In2Al5As6Sb (R3m, No. 160) | r²SCAN | ΔE_f: -0.47 eV per atom
Na2TiTeO6 (R-3, No. 148) | TPSS (remark: doubtful: it includes the strain energy of another functional's geometry) | ΔE_f: -1.93 eV per atom